Computed values

Q: What does PET-OMAD-S+D3(BJ) (machine-learned potential) give for 2H-WSe2 (+1.2% shear strain between [11-20] and [1-100])?
A: The energy relative to the unstrained cell is 0.670 meV/atom and the shear stress is 0.955 GPa.

Q: What does PBEsol+DMFT give for CsNaTiO3 (space group Cmcm, #63)?
A: The largest lasting moment of a d shell in the paramagnet is 0.000 μB and the largest instantaneous moment of a d shell is 1.208 μB.